Calculated properties

With PBE+D3(BJ), we obtain for NaBiS2 (sodium bismuth disulfide) [Fdd2] (remark: doubtful) a mean atomic volume of 23 Å³ per atom.

With LDA, we obtain for Ge3C [P-4m2] a c44 of 93.31 GPa, a Poisson's ratio (Voigt–Reuss–Hill average) of 0.218, an empirical-model Hv of 12.07 GPa, a polycrystalline longitudinal sound velocity of 6.107 km s⁻¹, a transverse elastic wave velocity in the polycrystal of 3.667 km s⁻¹ and an elastic Debye temperature θD of 478.8 K.